BiSbSTe₂, neutral Sb antisite on the Te site (next to 1 Bi and 2 Sb) in a sheet, 20-atom supercell, referenced to the pure elements by SCAN (remark: doubtful: it includes the strain energy of another functional's geometry) => energy of formation 1.21 eV
SnO₂ (tin oxide) (P4₂/nmc, No. 137), neutral O vacancy, in the tin-rich limit, using a cell of 24 atoms by PW91 (remark: doubtful: it includes the strain energy of another functional's geometry) => energy of formation 0.51 eV
orthorhombic BaSi₂, neutral Si self-interstitial, in the barium-rich limit, using a cell of 24 atoms by PBE => energy of formation 2.25 eV
wurtzite MgTe, neutral O in an interstitial position, in the magnesium-rich limit, using a cell of 36 atoms by PBE => energy of formation -1.31 eV
MgZnSSe (P3m1, No. 156), neutral Se vacancy (next to 4 Mg), 48-atom supercell, referenced to the pure elements by PET-MAD-S 1.6 (machine-learned potential) => energy of formation 4.33 eV
Ti3W3C5 (Cm), neutral Ti vacancy (site 1 of 2), 33-atom cell, from the pure elements by PBEsol => energy of formation 5.22 eV
InAs (indium arsenide), neutral In self-interstitial, in the indium-rich limit, using a cell of 32 atoms by MACE-MPA-0 (machine-learned potential) => energy of formation 2.42 eV
NbWSe₄ (niobium tungsten selenide) (P6̄m2, No. 187), neutral H in an interstitial position, 24-atom supercell, referenced to the pure elements by rVV10 => energy of formation -0.63 eV
In₂Ga₂AsP₃ (R3m, No. 160), neutral In vacancy (next to 1 As and 3 P), 32-atom supercell, referenced to the pure elements by MACE-MPA-0 (machine-learned potential) => energy of formation 2.17 eV
La₂Al₂I (lanthanum aluminum iodide) (P6₃/mmc, No. 194), neutral I self-interstitial, 40-atom supercell, referenced to the pure elements by r2SCAN+D3(BJ)-ATM (remark: doubtful) => energy of formation 0.51 eV
ordered In₀.₅Al₀.₅N (P3m1, No. 156), neutral Li in an interstitial position, biaxial ε_∥ = +1.5%, (0001) plane in the ordered lattice's basis, cell size 36 atoms, μ_i at pure-element values by PBE => energy of formation 0.93 eV
Li (R3̄m, No. 166), neutral monovacancy, in-plane strain: +2% biaxial, plane: (111), cell size: 36 atoms, μ_i = μ_i(pure element) by LDA => energy of formation 0.69 eV [measured: Li (Im-3m): vacancy formation energy 0.48 eV (high end of differing experimental values)]
LiOH (P4/nmm, No. 129), neutral H self-interstitial, 48-atom supercell, referenced to the pure elements by r2SCAN+D3(BJ) => energy of formation 2.90 eV
FePt2Hg (P4/mmm), neutral Hg vacancy, 32-atom cell, from the pure elements by PBE => energy of formation -0.17 eV
NaBiS2 (R-3m), neutral S interstitial, 28-atom cell, from the pure elements by SevenNet-l3i5 (machine-learned potential) => energy of formation 1.14 eV
ordered Hf₀.₅Zr₀.₅N (P6̄m2, No. 187), neutral N vacancy, 36-atom supercell, referenced to the pure elements by PBE => energy of formation 3.32 eV
GaSb (gallium antimonide) (P3m1, No. 156), neutral Ga vacancy, in the gallium-rich limit, using a cell of 36 atoms by PET-OMat-S (machine-learned potential) => energy of formation 1.84 eV
Pt₃PdGeSi₃ (Pm, No. 6), neutral Ge vacancy, 32-atom supercell, referenced to the pure elements by r2SCAN => energy of formation 0.50 eV
CdI2-type PtSe₂, neutral Se vacancy, in the selenium-rich limit, using a cell of 27 atoms by PET-MAD-S 1.6 (machine-learned potential) (remark: doubtful: it includes the strain energy of another functional's geometry) => energy of formation 2.04 eV
NaBiAsBr (R3m), neutral As vacancy, 28-atom cell, from the pure elements by SevenNet-0 (machine-learned potential) (remark: doubtful: it includes the strain energy of another functional's geometry) => energy of formation 0.75 eV
half-Heusler ScNiSb (F-43m), neutral Sb vacancy, 48-atom cell, from the pure elements by LDA (remark: doubtful: it includes the strain energy of another functional's geometry) => energy of formation 5.43 eV
Pt4SSe3Te4 (P3m1), neutral Se-on-Pt antisite (site 1 of 4), 36-atom cell, from the pure elements by LDA (remark: doubtful: it includes the strain energy of another functional's geometry) => energy of formation 1.18 eV
ordered Mg₀.₇₅Zn₀.₂₅O (R3̄m, No. 166), neutral O vacancy (next to 3 Mg and 3 Zn), 32-atom supercell, referenced to the pure elements by PBE => energy of formation 5.05 eV
InGaAl₄N₆ (indium gallium aluminum nitride) (Cm, No. 8), neutral Al vacancy (site 3 of 4), 24-atom supercell, referenced to the pure elements by PBEsol => energy of formation 9.29 eV
MnPS₃ (C2/m, No. 12), neutral S vacancy (site 1 of 2), 30-atom supercell, referenced to the pure elements by rev-vdW-DF2 => energy of formation 1.24 eV
ScTaInC (scandium tantalum indium carbide) (P6̄m2, No. 187), neutral O in an interstitial position, 32-atom supercell, referenced to the pure elements by PBEsol => energy of formation -3.74 eV
ordered Ge₀.₇₅Si₀.₂₅ (R3m, No. 160), neutral Si antisite on the Ge site (next to 3 Ge and 1 Si), in the germanium-rich limit, using a cell of 28 atoms by PBEsol => energy of formation -0.05 eV
SnSi₂Ge₃ (P3m1, No. 156), neutral Sn vacancy, 24-atom supercell, referenced to the pure elements by MS2 (remark: doubtful: it includes the strain energy of another functional's geometry) => energy of formation 2.53 eV
In₄Al₃P₅As₂ (Cm, No. 8), neutral P antisite on the As site (next to 1 Al and 3 In), 42-atom supercell, referenced to the pure elements by revPBE (remark: doubtful: it includes the strain energy of another functional's geometry) => energy of formation -0.34 eV
SnSiGe2 (R3m), neutral Ge-on-Si antisite, 28-atom cell, from the pure elements by PBEsol (remark: doubtful: it includes the strain energy of another functional's geometry) => energy of formation -0.18 eV
intermetallic MgLa₆In (Cm, No. 8), neutral La self-interstitial, 24-atom supercell, referenced to the pure elements by r2SCAN (remark: doubtful: it includes the strain energy of another functional's geometry) => energy of formation 1.20 eV
ordered WS₀.₂₅Se₁.₇₅ (P3m1, No. 156), neutral Se vacancy (site 3 of 7), 36-atom supercell, referenced to the pure elements by r2SCAN (remark: doubtful: it includes the strain energy of another functional's geometry) => energy of formation 2.84 eV